r2SCAN shifted to the HSE06 gap run on orthorhombic TeO2 (Fdd2) finished: onset of direct absorption at 1 per μm = 5.18 eV, computed onset above band gap = 0.78 eV, onset of direct absorption at 10 per μm = 5.22 eV, direct absorption at 589 nm = 0.00 per μm, efficiency of an ideal solar cell 0.5 μm thick by direct absorption = 0.0 %
r2SCAN shifted to the HSE06 gap run on triclinic InGa7O12 (P-1) finished: onset of direct absorption at 1 per μm = 4.08 eV, computed onset above band gap = 0.14 eV, onset of direct absorption at 10 per μm = 5.21 eV, direct absorption at 589 nm = 0.00 per μm, efficiency of an ideal solar cell 0.5 μm thick by direct absorption = 0.0 %